Calculations on K2MnO3 [Cmcm, #63] with PBE+U yield a maximum atom-resolved spin moment of 2.980 μB.

Calculations on TiBiLa2O6 [R3, #146] with GGA-PBEsol yield a maximum atom-resolved spin moment of 0.242 μB.

With HSE, we obtain for MgNiO2 [P3m1, #156] a maximum atom-resolved spin moment of 1.725 μB.

Calculations on InCrBr3 [P21/c, #14] (under biaxial strain of -0.5% in the (001) plane) with DFT-LDA yield a maximum atom-resolved spin moment of 4.058 μB.

Calculations on Pb2NiWO6 [Fm-3m, #225] (ε_[001] = +2%, uniaxial) with HSE yield a maximum atom-resolved spin moment of 1.747 μB.

Calculations on a 2D sheet of PbMnCl2I2 with r²SCAN yield a maximum atom-resolved spin moment of 4.414 μB.

Calculations on FeCr2O4 [Fd-3m] with DFT-LDA yield a maximum atom-resolved spin moment of 3.379 μB.

Calculations on a sheet of Zr2MoTiSe8 with DFT-LDA yield a maximum atom-resolved spin moment of 0.015 μB.

Experiment gives unstrained GdAlO3 (Pnma) an ordered moment of 6.1 μB (for Gd, below 0.83 of the Néel temperature, neutron diffraction). With HSE, we obtain for GdAlO3 [R-3c] (+3% uniaxial strain along [1-100]) a maximum atom-resolved spin moment of 6.851 μB.

Calculations on β-Ni2As2O7 with r²SCAN yield a maximum atom-resolved spin moment of 1.710 μB.

When unstrained MnS (α, Fm-3m) is measured, the ordered moment is 5 μB (for Mn, 4.2 K). Calculations on MnS [I-4m2, #119] (under biaxial strain of -0.75% in the (001) plane) with GGA-PBE yield a maximum atom-resolved spin moment of 4.009 μB, a strain energy E_s of 0.448 meV atom⁻¹ and a mean in-plane stress (negative in compression) of -0.432 GPa.

Calculations on Sn7CuO8 [Cm, #8] with HSE yield a maximum atom-resolved spin moment of 0.524 μB.

Calculations on ordered MnSe0.5Te0.5 [P2/m, #10] with HSE yield a maximum atom-resolved spin moment of 4.482 μB.

Calculations on K2VF7 [Pmmn, #59] with PBE+U yield a maximum atom-resolved spin moment of 0.000 μB.

Calculations on BaCoP2O7 [P-1, #2] with PBE+U yield a maximum atom-resolved spin moment of 2.750 μB.

Experiment gives Na2NiAlF7 (phase not stated) an ordered moment of 1.1 μB (for Ni, 4.2 K, neutron diffraction). Calculations on Na2NiAlF7 [Imma, #74] with PBE+U yield a maximum atom-resolved spin moment of 1.840 μB.